DFT results

## ordered Zr0.5Ti0.5TaMo3 (Amm2), under biaxial strain of -0.5% in the (001) plane
HSE results
density of states within about 0.2 eV of the Fermi level: 0.681 states/eV per atom

## RaSrSe2 (R-3m)
PET-MAD-S 1.6 (machine-learned potential) results
remark: without LO-TO splitting
highest zone-center phonon frequency: 149 cm-1